Calculated properties

Calculations on rhombohedral Fe₄Ge₃F₂₄ (space group #148) with r2SCAN+U+rVV10 yield an enthalpy of formation of -2.60 eV per atom. Calculations on V2Al5C5 (space group P63/mmc) (double counting: fixed, bands: r2scan, kelvin: 600) with r2SCAN+DMFT at 600 K with a fixed double counting, paramagnetic yield a largest equal-time local moment along one axis in DMFT of 2.31 Bohr magnetons. Calculations on trigonal Zr₄VFe₆Al (space group #164) with DFT-PBEsol yield a net spin moment of 0.00 μB/atom. Calculations on orthorhombic B₂SO₆ (space group #72) with hybrid DFT (HSE06) yield a HSE06 Young's modulus of 140 GPa, a shear modulus calculated with the HSE06 hybrid functional of 58 GPa, a bulk modulus calculated with the HSE06 hybrid functional of 81 GPa and a specific stiffness (E/ρ) of 49.5 GPa cm³/g. With DFT (r2SCAN), we obtain for Ca3HfO5 (space group P-1) a V/N of 13.4 Å^3/atom. With DFT (r2SCAN), we obtain for monoclinic MnScN₂ (space group #12) a V/N of 10.6 Å^3/atom. Calculations on trigonal In₂N (space group #164) with DFT (r2SCAN) yield a mass density of 7.83 g/cm^3, an energy above the convex hull of competing phases of 258 meV/atom, an E_coh per atom of 3.00 eV per atom and a total DOS at the Fermi energy of 0.23 per eV per atom. With DFT (r2SCAN), we obtain for orthorhombic AcMnN₂ (space group #59) a mass of N₂ liberated in step 1 per unit mass of starting material of 4.5 %. Calculations on rhombohedral NiAl₃Ge (space group #160) with DFT (r2SCAN) yield an enthalpy of formation of -0.32 eV per atom. With DFT (r2SCAN), we obtain for the (112̄0) 4H-germanium surface (space group #194) a surface energy σ of 1.11 J/m2. Measurements on Ge (Fd-3m) find a surface energy of 1.06 J/m² ({111} implied). With DFT (r2SCAN), we obtain for hexagonal GdCo₃B₂ (space group #191) a mass density of 9.09 g/cm^3, an energy above the convex hull of competing phases of 36 meV/atom, an E_coh per atom of 5.46 eV per atom and a total DOS at the Fermi energy of 0.34 per eV per atom. Calculations on Ti2Co3RhSn2 (space group Pn-3m) with DFT (r2SCAN) yield a rigidity modulus of 84 GPa and an elastic modulus (E) of 217 GPa. Calculations on tetragonal In₈Ti₇W₉N₁₆ (space group #129) (no spin) with DFT (r2SCAN) yield a mass density of 9.35 g/cm^3, an E_coh per atom of 5.86 eV per atom and a total DOS at the Fermi energy of 0.328 per eV per atom. With DFT (r2SCAN), we obtain for orthorhombic Mn₂C (space group #58) an enthalpy of formation of -0.08 eV per atom. With DFT (r2SCAN), we obtain for monoclinic lithium aluminum hydride (space group #14) a V/N of 8.4 Å^3/atom. Calculations on B-Ta2O5 (space group C2/c) with r2SCAN+rVV10 yield a mean Li half-cell voltage on discharge to 0.05 V of 0.81 V, a capacity for lithium uptake on discharge to 0.05 V of 607 mAh/g and a ΔV/V (Li half-cell, discharged to 0.05 V) of 88 %. Calculations on Sc4PtSi4 (space group C2/m) with DFT (r2SCAN) yield an enthalpy of formation of -0.99 eV per atom. Calculations on triclinic EuYBiAuO₆ (space group #2) with DFT (r2SCAN) (remark: the magnetic order is undecided) yield a maximum local magnetic moment of 6.00 Bohr magnetons, a magnetization of 0.48 T, an abs((N_↑ − N_↓)/(N_↑ + N_↓)) at EF of 67 % and an energy gain of the FM state over the most stable alternative spin configuration of 0.0 meV per magnetic atom. Calculations on trigonal Sc₃Ni₅Cu₇Cd₃ (space group #156) with DFT (r2SCAN) yield an enthalpy of formation of -0.28 eV per atom. With r2SCAN+U+rVV10, we obtain for triclinic Bi₃NiO₆ (space group #2) (remark: the magnetic order is undecided) a maximum local magnetic moment of 1.71 Bohr magnetons and a magnetization of 0.00 T. With a learned potential, on a structure that the potential relaxed and DFT didn't, we obtain for monoclinic NaLi₃Hg₂O₄ (space group #6) a V_MLIP (MLIP-relaxed geometry, not DFT-relaxed) of 14.11 Å^3/atom, an energy of formation ΔEf from a machine-learned interatomic potential at the geometry optimized with that potential rather than DFT of -1.429 eV per atom and a MLIP energy above competing phases (MLIP-relaxed structure, no DFT relaxation) of 39 meV/atom. With DFT (r2SCAN), we obtain for hexagonal FeNi₄Sn₄ (space group #194) a maximum local magnetic moment of 2.24 Bohr magnetons, a magnetization of 0.00 T, an abs((N_↑ − N_↓)/(N_↑ + N_↓)) at EF of 0.00 % and an energy gain of the FM state over the most stable alternative spin configuration of -119 meV per magnetic atom. Calculations on the (0001) surface of RbAl(SeO4)2 (space group P-3) with DFT (r2SCAN) yield an ionisation energy of 6.17 eV. Calculations on monoclinic Y₂ZnGeO₆ (space group #14) with DFT (r2SCAN) yield an enthalpy of formation of -2.80 eV per atom.